Bi2Te2S [C2/m] by r²SCAN+rVV10 => total magnetic moment per atom 0.00 μB per atom